Computed values

formula; space group; system; method; remark; isotropic ¹¹⁵In hyperfine coupling a [MHz]; axial ¹¹⁵In hyperfine coupling b (A∥ = a + 2b) [MHz]
bixbyite In2O3; Ia-3; Cr on In's site, charge +2, spin 1/2, on the In site with 6 O at a mean 2.19 Å, about C2 symmetry, nucleus: In with 6 O at 2.10 to 2.47 Å, 3.46 Å from the atom with the most spin, mean of 2 alike; r2SCAN on HSE06 geometries; the isotropic part lacks core polarization; 36.1; 0.91